Simulation summary

Bi2Mg2Eu [P-3m1] | PBEsol+U | highest LO frequency of the IR-active modes 234 1/cm
Mg2MnO2(BO3) [Pbam] | r2SCAN+U and HSE06 | highest LO frequency of the IR-active modes 1371 1/cm
E-type gadolinium disilicate [Pnma] | GGA-PBEsol | highest LO frequency of the IR-active modes 1037 1/cm
Al4BaO7 [Pmn2_1] | r²SCAN | highest LO frequency of the IR-active modes 979 1/cm
YSc5N6 [C2/m] | r²SCAN | highest LO frequency of the IR-active modes 647 1/cm
CuMnO2 [C2/m] | r2SCAN+U and HSE06 | highest LO frequency of the IR-active modes 737 1/cm
Al2CTe [I-42d] | r²SCAN | highest LO frequency of the IR-active modes 775 1/cm
In2Ti2O7 [C2/m] | r²SCAN | highest LO frequency of the IR-active modes 979 1/cm
dibismuth trisulfate [C2/c] | r²SCAN | highest LO frequency of the IR-active modes 1255 1/cm
PtP2S6 [C2] | r2SCAN and r2SCAN+rVV10 | highest LO frequency of the IR-active modes 601 1/cm
spinel Al5CuS8 | r²SCAN | highest LO frequency of the IR-active modes 486 1/cm
AlSc3O6 [R-3] | r²SCAN | highest LO frequency of the IR-active modes 762 1/cm
CsC2N5 [C2/c] | r²SCAN | highest LO frequency of the IR-active modes 2301 1/cm
C4H12O14P2Zn [P-1] | r2SCAN and r2SCAN+rVV10 | highest LO frequency of the IR-active modes 3594 1/cm
NaH4PO8S [P2_1] | r2SCAN and r2SCAN+rVV10 | highest LO frequency of the IR-active modes 3177 1/cm
SnCaBa [Pnma] | r²SCAN | highest LO frequency of the IR-active modes 178 1/cm
ZrCuKSe3 [Cmcm] | r²SCAN | highest LO frequency of the IR-active modes 249 1/cm
C24H20BCs [I-42m] | r2SCAN and r2SCAN+rVV10 | highest LO frequency of the IR-active modes 3163 1/cm
CrSr2N3 [P-1] | r²SCAN | highest LO frequency of the IR-active modes 900 1/cm
bismuth iron oxide [R3m] | PBEsol+U | highest LO frequency of the IR-active modes 623 1/cm
CaBa2B6O12 [R-3] | r²SCAN | highest LO frequency of the IR-active modes 1525 1/cm
silver tetracyanoborate [P-43m] | r²SCAN | highest LO frequency of the IR-active modes 2314 1/cm
gadolinium scandium oxide [P6_3/mmc] | r2SCAN and HSE06 | highest LO frequency of the IR-active modes 706 1/cm
PZT 75/25 [Pm] | r²SCAN | highest LO frequency of the IR-active modes 774 1/cm